formula, system, theory, remark, result
isolated neutral Se–Nb atom pair, "lowest state found, E(AB) − E(A) − E(B)", scalar-relativistic Hartree-Fock, not checked against measurements, interaction potential at an internuclear distance of 0.3 Å 8814.5 eV; interaction potential at an internuclear distance of 0.35 Å 5916.8 eV; interaction potential at an internuclear distance of 0.4 Å 4103.9 eV; interaction potential at an internuclear distance of 0.45 Å 2969.9 eV; interaction potential at an internuclear distance of 0.5 Å 2184.5 eV; interaction potential at an internuclear distance of 0.6 Å 1156.3 eV
isolated neutral Tl–Bi atom pair, "lowest state found, E(AB) − E(A) − E(B)", scalar-relativistic CCSD(T), "not checked against measurements; lacks spin-orbit coupling, which matters here", interaction potential at an internuclear distance of 2 Å 5.224 eV; interaction potential at an internuclear distance of 2.2 Å 1.624 eV; interaction potential at an internuclear distance of 2.4 Å -0.053 eV; interaction potential at an internuclear distance of 2.6 Å -0.829 eV
isolated neutral Rb–Tl atom pair, "lowest state found, E(AB) − E(A) − E(B)", scalar-relativistic Hartree-Fock, not checked against measurements, interaction potential at an internuclear distance of 0.8 Å 692.9 eV; interaction potential at an internuclear distance of 0.9 Å 429.9 eV; interaction potential at an internuclear distance of 1 Å 273.0 eV
isolated neutral Sc–Cr atom pair, "lowest state found, E(AB) − E(A) − E(B)", scalar-relativistic CCSD(T), not checked against measurements, interaction potential at an internuclear distance of 0.25 Å 5961.1 eV; interaction potential at an internuclear distance of 0.3 Å 3865.5 eV; interaction potential at an internuclear distance of 0.35 Å 2588.3 eV; interaction potential at an internuclear distance of 0.4 Å 1800.1 eV; interaction potential at an internuclear distance of 0.45 Å 1300.5 eV; interaction potential at an internuclear distance of 0.5 Å 969.7 eV
isolated neutral Ti–I atom pair, "lowest state found, E(AB) − E(A) − E(B)", scalar-relativistic MP2, not checked against measurements, interaction potential at an internuclear distance of 0.9 Å 267.3 eV; interaction potential at an internuclear distance of 1 Å 180.3 eV; interaction potential at an internuclear distance of 1.1 Å 120.7 eV; interaction potential at an internuclear distance of 1.2 Å 80.32 eV; interaction potential at an internuclear distance of 1.3 Å 54.49 eV; interaction potential at an internuclear distance of 1.4 Å 36.63 eV
an isolated pair of neutral I and Ir atoms, "lowest electronic state found, relative to the separate atoms", scalar-relativistic MP2, not checked against measurements, interaction potential at an internuclear distance of 0.5 Å 4368.2 eV; interaction potential at an internuclear distance of 0.6 Å 2439.4 eV; interaction potential at an internuclear distance of 0.7 Å 1409.1 eV; interaction potential at an internuclear distance of 0.8 Å 837.4 eV; interaction potential at an internuclear distance of 0.9 Å 518.1 eV; interaction potential at an internuclear distance of 1 Å 328.7 eV
isolated neutral Zn–Pb atom pair, "lowest state found, E(AB) − E(A) − E(B)", scalar-relativistic LDA, not checked against measurements, interaction potential at an internuclear distance of 0.8 Å 525.9 eV; interaction potential at an internuclear distance of 0.9 Å 326.1 eV; interaction potential at an internuclear distance of 1 Å 205.4 eV
an isolated pair of neutral Zn and Os atoms, "lowest electronic state found, relative to the separate atoms", scalar-relativistic ωB97M-V, "not checked against measurements; lacks spin-orbit coupling, which matters here", interaction potential at an internuclear distance of 1.6 Å 11.62 eV; interaction potential at an internuclear distance of 1.8 Å 4.716 eV; interaction potential at an internuclear distance of 2 Å 1.510 eV; interaction potential at an internuclear distance of 2.2 Å 0.271 eV; interaction potential at an internuclear distance of 2.4 Å -0.151 eV
isolated neutral C–Se atom pair, "lowest state found, E(AB) − E(A) − E(B)", scalar-relativistic LDA, not checked against measurements, interaction potential at an internuclear distance of 0.4 Å 838.5 eV; interaction potential at an internuclear distance of 0.45 Å 598.6 eV; interaction potential at an internuclear distance of 0.5 Å 436.8 eV; interaction potential at an internuclear distance of 0.6 Å 247.2 eV; interaction potential at an internuclear distance of 0.7 Å 149.3 eV; interaction potential at an internuclear distance of 0.8 Å 91.41 eV
an isolated pair of neutral Y and Ru atoms, "lowest electronic state found, relative to the separate atoms", scalar-relativistic ωB97M-V, not checked against measurements, interaction potential at an internuclear distance of 0.7 Å 840.1 eV; interaction potential at an internuclear distance of 0.8 Å 510.3 eV; interaction potential at an internuclear distance of 0.9 Å 305.5 eV; interaction potential at an internuclear distance of 1 Å 182.2 eV; interaction potential at an internuclear distance of 1.1 Å 108.9 eV; interaction potential at an internuclear distance of 1.2 Å 64.66 eV
isolated neutral Rh–W atom pair, "lowest state found, E(AB) − E(A) − E(B)", scalar-relativistic CCSD(T), "not checked against measurements; lacks spin-orbit coupling, which matters here; less sure, as one determinant describes the pair poorly", interaction potential at an internuclear distance of 2 Å -2.617 eV
isolated neutral Br–Ta atom pair, "lowest state found, E(AB) − E(A) − E(B)", scalar-relativistic r²SCAN, "not checked against measurements; lacks spin-orbit coupling, which matters here", interaction potential at an internuclear distance of 1.8 Å 2.189 eV; interaction potential at an internuclear distance of 2 Å -1.936 eV; interaction potential at an internuclear distance of 2.2 Å -3.714 eV